orthorhombic HfSi2Zr (Pmmn, No. 59) was studied in PET-OMAD-S (machine-learned potential) (remark: without LO-TO splitting), where its ω_max(Γ) equals 358 cm^-1.

orthorhombic HfMnSi (Pnma, No. 62) was studied in PBEsol, where its D_calc equals 9.921 g cm⁻³, its nearest-neighbor distance averaged over all atoms equals 2.461 angstrom, its cell length a equals 6.448 angstrom, its unit cell dimension b equals 3.621 angstrom, its lattice constant c equals 7.499 angstrom and its average of the 6 shortest interatomic distances from the Mn site equals 2.521 angstrom.

Within PBEsol, cubic cesium hexabromoselenate(IV) (Fm-3m, No. 225) (-1% biaxial strain in the (001) plane) is found to have a D_calc of 4.549 g cm⁻³, a nearest-neighbor distance averaged over all atoms of 2.834 angstrom, a shortest bond length from Br to its first coordination sphere of 2.575 angstrom, a longest Br bond length in the first coordination shell of 2.578 angstrom and a lattice strain Δd/d0 of the (001) planes of 0.897 %.

CdZnS2 (P3m1) (on the lattice of CdZnSe2) was studied in LDA, where its elastic stiffness constant C33 equals 88.14 GPa, its elastic stiffness constant C44 equals 22.45 GPa, its Voigt-Reuss-Hill Poisson ratio ν_VRH equals 0.229, its vL (polycrystal) equals 4.130 km/s, its shear sound speed (polycrystalline) equals 2.449 km/s and its Debye temperature ΘD from the average sound velocity equals 277.8 K.